{"formula": "Lu15BiO24", "sg": "R-3", "xc": "r2SCAN meta-GGA", "density [g/cc]": 9.40, "decomposition energy ΔE_d (compound minus competing phases) [meV/atom]": 9, "atomization energy per atom [eV atom⁻¹]": 7.02}
{"formula": "Co5Rh6Si", "sg": "P4/mmm", "xc": "r2SCAN meta-GGA", "maximum on-site magnetic moment [Bohr magnetons]": 2.32, "μ_0M_s [T]": 1.19, "magnitude of the spin polarisation of the Fermi-level density of states [%]": 68, "lowest energy among non-FM spin configurations, referenced to FM [meV per magnetic atom]": 85}
{"formula": "Ca2Pb2Mg2WTeO12", "sg": "P1", "xc": "r2SCAN+rVV10", "E_form [eV atom⁻¹]": -2.4}
{"formula": "LuMo(PO4)3", "sg": "R-3", "case": "(0001) surface", "xc": "r2SCAN meta-GGA", "surface energy σ [J/m2]": 0.6}
{"formula": "Pt3Ag2B(010) slab", "sg": "Cmcm", "case": "slab: large", "xc": "learned potential, on a structure that it relaxed and DFT didn't", "OH adsorption energy from a machine learning potential (structure relaxed with that potential, not DFT) [eV]": -0.69, "OOH adsorption energy from a machine learning potential (structure relaxed with that potential, not DFT) [eV]": 3.81, "OH adsorption energy minus OOH adsorption energy from a machine learning potential on its own optimised structure without DFT reoptimisation [eV]": -4.50}
{"formula": "LiBaAl3N4", "sg": "P4_2/m", "xc": "r2SCAN+rVV10", "density [g/cc]": 4.33, "decomposition energy ΔE_d (compound minus competing phases) [meV/atom]": 34, "atomization energy per atom [eV atom⁻¹]": 5.15}
{"formula": "KNbSe2", "sg": "P-6m2", "xc": "r2SCAN+rVV10", "density [g/cc]": 5.34, "atomization energy per atom [eV atom⁻¹]": 4.47}
{"formula": "ZnSiN2", "sg": "I-42d", "xc": "r2SCAN meta-GGA", "E_form [eV atom⁻¹]": -1.0}
{"formula": "yttrium zirconate pyrochlore", "xc": "r2SCAN meta-GGA", "net magnetization [μB per atom]": 0.0}
{"formula": "Ba6Pt5Te16", "sg": "C2/m", "xc": "r2SCAN meta-GGA", "density [g/cc]": 6.78, "decomposition energy ΔE_d (compound minus competing phases) [meV/atom]": 75, "atomization energy per atom [eV atom⁻¹]": 3.96}
{"formula": "Ra2Ba2O(O2)3", "sg": "P4/mmm", "xc": "HSE06 hybrid DFT", "calculated electronic band gap [eV]": 2.9}
{"formula": "V4Sb7Se17", "sg": "P1", "xc": "r2SCAN+D4", "E_form [eV atom⁻¹]": -0.5}
{"formula": "BiCu2SbS4", "sg": "P2_1/c", "xc": "HSE06 hybrid DFT", "calculated lowest direct bandgap [eV]": 1.71}
{"formula": "Al2S3", "sg": "R-3c", "xc": "HSE06 hybrid DFT", "calculated lowest direct bandgap [eV]": 3.69, "expt.": "Al2S3 (α, P61): band gap = 4.1 eV (300 K)"}
{"formula": "K2Zn21Se22", "sg": "P1", "xc": "r2SCAN+rVV10", "atomic volume [A^3/atom]": 23}
{"formula": "Ba2PdGeSi2", "sg": "Pmm2", "case": "(111) surface", "xc": "RPBE", "remark": "on the Si side of (111), O next to Ba, H to Si", "dissociative chemisorption energy of H2O with fragments on neighbouring sites at the RPBE level [eV]": -1.34}